{"compound": "clean (110) facet of W", "system": "full inhibitor layer of CF3C2H4SH (bound by CF3C2H4SH → C3H4SF3* + ½ H2), 1.48 nm² supercell, coverage of 6.1 molecules/nm²", "method": "rev-vdW-DF2//r2SCAN+rVV10", "remark": "r2SCAN+rVV10 missed its lab check on layers' densities and losses; its electronic state is in doubt", "average reaction energy per molecule [eV]": -2.21, "reaction energy of re-inserting the least stable molecule into the layer [eV]": -1.98}
{"compound": "amorphous SiO2 with 4.1 OH per nm²", "system": "full inhibitor layer of butanoic acid (bound by nPrCOOH + OH* → C4H7O2* + H2O), 1.45 nm² cell, 3.4 molecules per nm²", "method": "HSE06-D3(BJ)//r2SCAN+rVV10", "remark": "r2SCAN+rVV10 missed its lab check on layers' densities and losses; one patch of a glass that a learned potential made; the slab has a lower form", "average reaction energy per molecule [eV]": -0.04, "reaction energy of re-inserting the least stable molecule into the layer [eV]": 0.00}
{"compound": "clean (111) facet of Cu", "system": "full inhibitor layer of butanoic acid (bound by nPrCOOH → C4H7O2* + ½ H2), 1.48 nm² supercell, coverage of 6.1 molecules/nm²", "method": "optB88-vdW//r2SCAN+rVV10", "remark": "r2SCAN+rVV10 missed its lab check on layers' densities and losses", "average reaction energy per molecule [eV]": -0.87, "reaction energy of re-inserting the least stable molecule into the layer [eV]": -0.81}
{"compound": "bare Ru(0001)", "system": "full inhibitor layer of acetone (bound by acetone → C3H5O* + ½ H2), 1.57 nm² cell, 4.4 molecules per nm²", "method": "optB88-vdW//r2SCAN+rVV10", "remark": "r2SCAN+rVV10 missed its lab check on layers' densities and losses", "average reaction energy per molecule [eV]": -0.88, "reaction energy of re-inserting the least stable molecule into the layer [eV]": -0.68}